Calculated properties

## Pd8LaP2 (space group C2/m, No. 12)
DFT (r2SCAN) results
density of electronic states at εF: 0.38 per eV per atom

## BiAl2Sb (space group I-42d, No. 122)
r2SCAN+rVV10 results
E above hull: 14 meV atom⁻¹
E_coh per atom: 3.31 eV/atom
crystal density: 5.24 g cm⁻³
E_form (SOC): -0.083 eV/atom

## Fr2UO2S2 (space group C2/m)
hybrid DFT (HSE06) results
theoretical min. direct gap: 2.73 eV
theoretical energy gap including spin-orbit interaction: 2.30 eV
theoretical lowest direct energy gap with spin–orbit effects: 2.38 eV

## CoRb2F6 (space group Fm-3m, No. 225)
r2SCAN+U results
me* (DOS): 23 m_e
conduction band effective density of states Nc at 300 K: 2.7e+21 per cm³
energy separation to the next conduction band of the same spin: 1.07 eV
separation between the spin-up and spin-down conduction band minima: 0.40 eV
hole effective mass mh*: 35 m_e
effective hole mass for density of states calculations: 25 m_e

## RuNiLa (space group Imma, No. 74), 99Ru Mössbauer parameters
DFT (r2SCAN) results
Ru Mössbauer isomer shift with respect to ruthenium metal: 0.10 mm/s
quadrupole coupling eQV_zz at the Ru site: -0.62 mm/s
EFG Vzz (Ru): -7.95 ×10²¹ V/m²
asymmetry parameter η of the Ru EFG tensor: 0.69

## Cr4SnGeN2 (space group P-6m2)
DFT (r2SCAN) results
net magnetization: 0.0 μB per atom

## Pt6Ni5V (space group Cmmm, No. 65)
DFT (r2SCAN) results
local magnetic moment on V: -0.76 μB

## C13H20Br2O5 (space group P1, No. 1)
r2SCAN+rVV10 results
E above hull: 200 meV atom⁻¹
E_coh per atom: 4.42 eV/atom
crystal density: 1.83 g cm⁻³

## PbAuCl3 (space group P21/c)
r2SCAN+rVV10 results
atomic volume: 25 Å³/atom

## CrAlS3 (space group Pnma, No. 62)
r2SCAN shifted to the HSE06 gap results
energy at which direct absorption first reaches 1 per micrometre: 3.16 eV
theoretical optical absorption onset relative to Eg: 0.19 eV
energy at which direct absorption first reaches 10 per micrometre: 3.38 eV
direct absorption coefficient at 589 nm: 0.00 per μm
ideal solar conversion efficiency of a 0.5 micron thick PV cell without phonon-assisted absorption: 3.1 %

## MnCrMoTi (space group F-43m, No. 216)
DFT (r2SCAN) results
density of electronic states at εF: 0.56 per eV per atom

## In3PdCa3Si2 (space group P-62m, No. 189)
DFT (r2SCAN) results
bare intraband plasma frequency ħω_p: 3.25 eV
lowest bare plasma energy over all polarisations: 3.18 eV
position of the lowest plasmon resonance: 12.83 eV
solar absorptance of an opaque sample: 45 %
daylight transmission at 10 nm thickness: 19 %
width of the hyperbolic region: 0.00 eV

## VTl2Br6 (space group C2/m, No. 12)
r2SCAN+U+rVV10 results
atomic volume: 29 Å³/atom

## RhNiYLa (space group Amm2, No. 38)
DFT (r2SCAN) results
density of electronic states at εF: 0.58 per eV per atom

## C15H17ClN2 (space group P-1)
r2SCAN+rVV10 results
⟨q_Bader⟩(C): 0.14 e
⟨q_Bader⟩(H): 0.04 e
⟨q_Bader⟩(N): -1.25 e
⟨q_Bader⟩(Cl): -0.32 e

## Pt5Cu3 (space group Cmmm)
DFT (r2SCAN) results
ε′(633 nm): -17
optical dielectric constant (imaginary part, 633 nm): 20

## C17H15NO3 (space group P-1)
r2SCAN+rVV10 results
EFG Vzz (N): -9.90 ×10²¹ V/m²
asymmetry parameter η of the N EFG tensor: 0.23
modulus of the nitrogen nuclear quadrupole coupling e²Qq/h: 4.89 MHz
highest-frequency N NQR line: 3.95 MHz

## TiCeGe (space group P4/nmm, No. 129)
DFT (r2SCAN) results
net magnetization: 0.8 μB per atom

## GaAu2Ba (space group Pnma, No. 62)
DFT (r2SCAN) results
total DOS at the Fermi energy calculated with SOC: 0.25 per eV per atom

## Rb4I2BrCl (space group P2/m, No. 10)
hybrid DFT (HSE06) results
theoretical min. direct gap: 4.85 eV
theoretical energy gap including spin-orbit interaction: 4.53 eV
theoretical lowest direct energy gap with spin–orbit effects: 4.53 eV

## PdNiYSi2 (space group I-4m2, No. 119)
DFT (r2SCAN) results
colour parameter L*: 72
CIELAB a*: 7
colour coordinate b*: 5
CIELAB chroma: 9

## In6Pd5Rh (space group Cmmm, No. 65)
DFT (r2SCAN) results
colour parameter L*: 68
CIELAB a*: 5
colour coordinate b*: -4
CIELAB chroma: 6

## Hf4FeCu3 (space group Pmmm)
DFT (r2SCAN) results
modulus of the Hf atomic spin moment with SO coupling: 0.28 μB
modulus of the Fe atomic spin moment with SO coupling: 1.63 μB
total ms (with SOC): 0.85 μB per formula unit

## PbFCl-type ZrOS
hybrid DFT (HSE06) results
theoretical band gap: 1.7 eV